DFT results

Ca2GaAl2 [C2/m], Sn substituting for Ga, 1 in 6 by r²SCAN+rVV10 → density of states within about 0.4 eV of the Fermi level 0.390 states/eV per atom
ordered Ta₀.₅Nb₀.₅SiP [P4mm] by GGA-PBEsol → density of states within about 0.4 eV of the Fermi level 0.220 states/eV per atom
Al₄Ta₂C₅ [C2/m], neutral point defect V_Al (4-fold site), simulation box of 33 atoms by rev-vdW-DF2 → density of states within about 0.4 eV of the Fermi level 0.291 states/eV per atom
Ti₃Zr₂C₂N₃ [C2/m], point defect Hf_Zr, 16.7% Hf doping by TASK → density of states within about 0.4 eV of the Fermi level 0.297 states/eV per atom
La2Cu4AlSn3 [C222], Zn substituting for Sn (4-fold site), 1 in 9 by GGA-PBEsol → density of states within about 0.4 eV of the Fermi level 0.421 states/eV per atom
tetragonal Pt₃Al [P4/mbm], point defect Rh_Al, 1-in-8 replacement by rev-vdW-DF2 → density of states within about 0.4 eV of the Fermi level 0.798 states/eV per atom
Sc4IrAl3 [Pmmm], neutral Sc vacancy (next to 6 Al, 2 Ir and 6 Sc), 32-atom cell by GGA-PBEsol → density of states within about 0.4 eV of the Fermi level 0.482 states/eV per atom
Hf₂RhAu₃ [P4mm] by HISS → density of states within about 0.4 eV of the Fermi level 0.308 states/eV per atom
NbRu5NiAl5 [I-4m2], neutral Al vacancy (site 2 of 3), 24-atom cell by GGA-PBEsol → density of states within about 0.4 eV of the Fermi level 0.614 states/eV per atom
Ca3Mg2Al7 [C2/m] by HSEsol → density of states within about 0.4 eV of the Fermi level 0.356 states/eV per atom
ordered Hf₀.₅Ti₃.₅CN [Pmm2], neutral point defect V_Ti (site 2 of 5), simulation box of 36 atoms by optB88-vdW → density of states within about 0.4 eV of the Fermi level 0.697 states/eV per atom
ordered Ta₀.₅Nb₀.₅W₀.₅Mo₀.₅ [Cmm2] by SCAN+rVV10 (remark: doubtful) → density of states within about 0.4 eV of the Fermi level 0.669 states/eV per atom
MoVSe₄ [Pmma], point defect Cl_Se (next to 1 Mo and 2 V), 1-in-16 replacement by r²SCAN → density of states within about 0.4 eV of the Fermi level 0.311 states/eV per atom, spin polarisation near the Fermi level -29.80 %, net spin moment of the cell 2.551 μB, largest spin moment on one atom 0.853 μB
CoAu₂CuSn₄ [P3m1], neutral point defect V_Au (next to 1 Au, 1 Cu and 6 Sn), simulation box of 32 atoms by GGA-PBEsol → density of states within about 0.4 eV of the Fermi level 0.525 states/eV per atom
Ba₄AgZn [P4/mmm], point defect Mg_Zn, 1-in-4 replacement by r²SCAN+SOC → density of states within about 0.4 eV of the Fermi level 1.006 states/eV per atom
AuAg₆In₂ [C2/m], neutral point defect Ag_In, simulation box of 36 atoms by r²SCAN → density of states within about 0.4 eV of the Fermi level 0.271 states/eV per atom
Ba₂MgAl₇ [P4̄m2], point defect Ag_Mg, 1-in-4 replacement by r²SCAN → density of states within about 0.4 eV of the Fermi level 0.291 states/eV per atom
Zr₂PdGa [P4/mmm], point defect Al_Ga, 12.5% Al doping by r²SCAN+SOC → density of states within about 0.4 eV of the Fermi level 0.735 states/eV per atom
VNiP [P6̄2m], neutral antisite vanadium on the phosphorus sublattice (9-fold site), simulation box of 27 atoms by r²SCAN → density of states within about 0.4 eV of the Fermi level 0.895 states/eV per atom
Sb₄AsTe₇ [P3̄m1], point defect Ge_As, 1-in-4 replacement by HISS (remark: doubtful) → density of states within about 0.4 eV of the Fermi level 0.292 states/eV per atom
Y₂PdCu₃Ga₄ [C222] by GGA-PBEsol → density of states within about 0.4 eV of the Fermi level 0.500 states/eV per atom
NbWO₅ [P4/nmm] by WC → density of states within about 0.4 eV of the Fermi level 0.278 states/eV per atom
FeTi₂Si₂ [C2/m] by HISS (remark: doubtful: the average over energy may be far from the value at the Fermi level itself, and can even change the other way) → density of states within about 0.4 eV of the Fermi level 0.294 states/eV per atom
AgCu₃Al₂ [P3m1], neutral point defect V_Cu (site 3 of 3), simulation box of 54 atoms by GAM → density of states within about 0.4 eV of the Fermi level 0.286 states/eV per atom
Zr3Co [Cmcm] by LDA → density of states within about 0.4 eV of the Fermi level 1.204 states/eV per atom
FeNbF6 [Fm-3m] by LDA → density of states within about 0.4 eV of the Fermi level 0.572 states/eV per atom, spin polarisation near the Fermi level -92.96 %, largest spin moment on one atom 3.515 μB
B2 TiRu [Pm-3m] by HSE12s → density of states within about 0.4 eV of the Fermi level 0.159 states/eV per atom
Ba₂CaYTe₄ [P2/m], point defect Ti_Y, 1-in-4 replacement by GGA-PBEsol → density of states within about 0.4 eV of the Fermi level 0.334 states/eV per atom, spin polarisation near the Fermi level 17.54 %, net spin moment of the cell 1.901 μB, largest spin moment on one atom 1.596 μB
ZrMoN2 [R-3] by r²SCAN → density of states within about 0.4 eV of the Fermi level 0.290 states/eV per atom
BaMg₂AgGa [I4mm] by HISS → density of states within about 0.4 eV of the Fermi level 0.472 states/eV per atom
Sc₂HfRu₃ [P3̄m1], point defect Pd_Ru (next to 1 Hf and 7 Sc), 1-in-18 replacement by r²SCAN+rVV10 → density of states within about 0.4 eV of the Fermi level 0.527 states/eV per atom
Sr4Bi2Sb [I-42d], neutral Bi vacancy, 28-atom cell by r²SCAN+SOC → density of states within about 0.4 eV of the Fermi level 0.328 states/eV per atom